Computed values

Task: estimate the CCSD(T)//ωB97X-D3(BJ) result for gaseous CH2=C=CH2 (name: allene).
Answer: ionization energy without geometry relaxation 10.31 eV and adiabatic ionisation energy 9.66 eV

Q: What does CCSD(T)//ωB97X-D3(BJ) give for gaseous ClCO (name: chloroformyl radical) (remark: not checked against measurements)?
A: The ionization energy without geometry relaxation is 9.92 eV, the vertical electron affinity (VEA) is 1.42 eV, the AEA to a weakly bound anionic complex of fragments is 3.46 eV and the E(neutral) − E(anion) at the optimised anion geometry (weakly bound fragments) is 3.66 eV.

Q: What does r2SCAN-D4//ωB97X-D3(BJ) give for gaseous Ge(OH)2 (name: dihydroxogermanium) (remark: not checked against measurements)?
A: The ionization energy without geometry relaxation is 10.06 eV, the adiabatic ionisation energy is 9.52 eV, the adiabatic electron affinity (EA_a) is 0.18 eV and the vertical photodetachment energy of the anion is 0.64 eV.

Q: What does B2GP-PLYP-D3(BJ)//ωB97X-D3(BJ) give for gaseous IrCp2 (name: bis(cyclopentadienyl)iridium) (remark: not checked against measurements)?
A: The ionization energy without geometry relaxation is 4.37 eV, the adiabatic ionisation energy is 3.93 eV, the adiabatic electron affinity (EA_a) is 0.58 eV and the vertical photodetachment energy of the anion is 1.39 eV.

Q: What does PBE0-D3(BJ)//ωB97X-D3(BJ) give for gaseous NiO (name: nickel monoxide) (remark: not checked against measurements; the double hybrid and the other functionals disagree)?
A: The ionization energy without geometry relaxation is 9.09 eV.

Task: estimate the r2SCAN-D4//ωB97X-D3(BJ) result for gaseous MoCl3(NCMe) (name: (acetonitrile)trichloromolybdenum) (remark: not checked against measurements).
Answer: ionization energy without geometry relaxation 7.61 eV, adiabatic ionisation energy 6.72 eV, vertical electron affinity (VEA) 1.24 eV, adiabatic electron affinity (EA_a) 2.16 eV and vertical photodetachment energy of the anion 2.72 eV

Task: estimate the CCSD(T)//ωB97X-D3(BJ) result for gaseous BCl2(OH) (name: dichloro(hydroxy)borane) (remark: not checked against measurements).
Answer: ionization energy without geometry relaxation 11.87 eV and adiabatic ionisation energy 11.36 eV

Q: What does CCSD(T)//ωB97X-D3(BJ) give for gaseous Si(NMe2)(OMe)2 (name: (dimethylamido)dimethoxosilicon) (remark: not checked against measurements)?
A: The ionization energy without geometry relaxation is 7.06 eV, the adiabatic ionisation energy is 5.58 eV, the vertical electron affinity (VEA) is 0.42 eV, the adiabatic electron affinity (EA_a) is 1.29 eV and the vertical photodetachment energy of the anion is 2.14 eV.

Task: estimate the PBE0-D3(BJ)//ωB97X-D3(BJ) result for gaseous TaF5(NCMe) (name: (acetonitrile)pentafluorotantalum) (remark: not checked against measurements).
Answer: ionization energy without geometry relaxation 12.86 eV, adiabatic ionisation energy to the rearranged cation 11.64 eV, adiabatic electron affinity (EA_a) 1.26 eV and vertical photodetachment energy of the anion 3.08 eV

Q: What does CCSD(T)//ωB97X-D3(BJ) give for gaseous SiCpMe2 (name: (cyclopentadienyl)dimethylsilicon) (remark: not checked against measurements)?
A: The ionization energy without geometry relaxation is 7.12 eV, the adiabatic ionisation energy is 5.56 eV, the vertical electron affinity (VEA) is 0.62 eV, the adiabatic electron affinity (EA_a) is 1.31 eV and the vertical photodetachment energy of the anion is 1.93 eV.

Q: What does PBE0-D3(BJ)//ωB97X-D3(BJ) give for gaseous CHI2 (name: diiodomethyl radical) (remark: not checked against measurements)?
A: The ionization energy without geometry relaxation is 7.84 eV, the vertical electron affinity (VEA) is 0.84 eV, the adiabatic electron affinity (EA_a) is 1.78 eV and the vertical photodetachment energy of the anion is 2.62 eV.

Task: estimate the B2GP-PLYP-D3(BJ)//ωB97X-D3(BJ) result for gaseous La(iPrCp)2 (name: bis(isopropylcyclopentadienyl)lanthanum) (remark: not checked against measurements).
Answer: ionization energy without geometry relaxation 4.38 eV and adiabatic ionisation energy to the rearranged cation 4.04 eV

Task: estimate the ωB97M-V//ωB97X-D3(BJ) result for gaseous Rh(hfac) (name: (hexafluoroacetylacetonato)rhodium) (remark: not checked against measurements; a ground state's spin is unsure).
Answer: ionization energy without geometry relaxation 8.71 eV, adiabatic ionisation energy 8.15 eV and vertical electron affinity (VEA) 1.37 eV

Q: What does ωB97M-V//ωB97X-D3(BJ) give for gaseous IrHCl3 (name: trichlorohydridoiridium) (remark: not checked against measurements; spin-contaminated)?
A: The ionization energy without geometry relaxation is 9.66 eV.

Task: estimate the ωB97M-V//ωB97X-D3(BJ) result for gaseous NiCl2(NH3) (name: amminedichloronickel) (remark: not checked against measurements).
Answer: ionization energy without geometry relaxation 10.23 eV, vertical electron affinity (VEA) 1.80 eV, adiabatic electron affinity (EA_a) 1.94 eV and vertical photodetachment energy of the anion 2.07 eV

Task: estimate the B2GP-PLYP-D3(BJ)//ωB97X-D3(BJ) result for gaseous RhCp(N2) (name: (cyclopentadienyl)(dinitrogen)rhodium) (remark: not checked against measurements; a ground state's spin is unsure; spin-contaminated).
Answer: ionization energy without geometry relaxation 6.70 eV